Simulation summary

orthorhombic BN [Fmm2]; LDA; energy of formation: -1.53 eV per atom [measured: BN (phase not stated): formation enthalpy -252 kJ/mol (298 K)]